bare Cu(111), reaction HfCp(NMe2)3 → C11H22HfN3* + H* (by C-H scission; HfCp(NMe2)3 = (cyclopentadienyl)tris(dimethylamido)hafnium) at a full inhibitor layer of iodoethane (bound by EtI → C2H5* + I*; 2.7 per nm²), less one molecule per cell,, 1.48 nm² cell, gas at 10 Pa by transition-state theory on rev-vdW-DF2//r²SCAN+rVV10 (remark: not checked against measurements; a product has no bond to the surface, and might desorb; assumes that the H is carried off; with estimated vibrations) -> log10 of the net rate per site in s⁻¹, ignoring competing reactions (150 °C) 1.2, log10 of the net rate per site in s⁻¹, ignoring competing reactions (250 °C) 0.5, log10 of the net rate per site in s⁻¹, ignoring competing reactions (350 °C) 0.0
amorphous In-Ga oxide (In:Ga = 1:1), O atom (bonded to 1 In and 2 Ga; to 1 In and 3 Ga without the defect; 2.95 Å from the defect) at an O vacancy (charge +2; the missing O was bonded to 1 In and 2 Ga; nearest metals In at 2.1 Å, Ga at 2.2 Å, Ga at 2.3 Å, Ga at 2.7 Å and Ga at 3.2 Å) by r2SCAN meta-GGA (remark: not checked against measurements; a learned potential made the glass; includes a lasting rearrangement of the glass; without the cell's charged background, about 0.2 eV higher per unit of positive charge; with the core hole its sign may differ) -> initial-state O 1s binding-energy shift (relative to its element's mean in the defect-free film) -0.39 eV, initial-state O 1s binding-energy shift (relative to the same atom without the defect) -0.36 eV
monoclinic HfO2 (P21/c), F on O's site next to a vacancy of O, on the O site with 3 Hf neighbours at a mean 2.08 Å and the O site with 3 Hf neighbours at a mean 2.08 Å, net spin 1 μB at charge +2 and 0 μB at charge +1, in a metastable form at charge +1 by HISS (remark: the pair isn't bound at some charges; such barriers missed their lab check, and real ones can be far lower) -> classical capture barrier from the configuration-coordinate curves (electron capture at charge +2) 0.24 eV, Marcus capture barrier (electron capture at charge +2) 0.17 eV
interstitial H in amorphous In-Ga-Zn oxide (In:Ga:Zn = 5:1:3), mean over sites by HSE06 (relaxed in HSE06) (remark: a learned potential made the glass; not checked against measurements; some of its traps are shallow in r2SCAN, and may ionise in a larger cell) -> energy as a hydroxyl beside two trapped electrons less that as a hydride (charge -1) -0.54 eV